{"formula": "LiAl3Cr2O8", "sg": "Imm2", "case": "element: Li", "xc": "r²SCAN+U", "energy relative to competing phases after complete removal of lithium [meV atom⁻¹]": 142}
{"formula": "colquiriite-type CoCaLiF6", "case": "element: Li", "xc": "DFT-r2SCAN", "energy relative to competing phases after complete removal of lithium [meV atom⁻¹]": 6}
{"formula": "orthorhombic VCuLiO4", "case": "element: Li", "xc": "r²SCAN+U", "energy relative to competing phases after complete removal of lithium [meV atom⁻¹]": 76}
{"formula": "orthorhombic MnLiO2", "case": "element: Li", "xc": "r²SCAN+U", "energy relative to competing phases after complete removal of lithium [meV atom⁻¹]": 193}
{"formula": "triclinic LiVPO4F2", "sg": "P-1", "case": "element: Li", "xc": "r²SCAN+U", "energy relative to competing phases after complete removal of lithium [meV atom⁻¹]": 46}
{"formula": "LiNiFeV2O8", "sg": "Cm", "case": "element: Li", "xc": "r²SCAN+U", "energy relative to competing phases after complete removal of lithium [meV atom⁻¹]": 53}
{"formula": "olivine-type CoLiAsO4", "case": "element: Li", "xc": "r²SCAN+U", "energy relative to competing phases after complete removal of lithium [meV atom⁻¹]": 95}
{"formula": "trigonal VSrLiF6", "sg": "P-31c", "case": "element: Li", "xc": "r²SCAN+U", "energy relative to competing phases after complete removal of lithium [meV atom⁻¹]": 22}
{"formula": "Li2Mn(SO4)F2", "sg": "P-1", "case": "element: Li", "xc": "DFT-r2SCAN", "energy relative to competing phases after complete removal of lithium [meV atom⁻¹]": 94}
{"formula": "trigonal RhCaLiCl6", "sg": "P-31c", "case": "element: Li", "xc": "DFT-r2SCAN", "energy relative to competing phases after complete removal of lithium [meV atom⁻¹]": 111}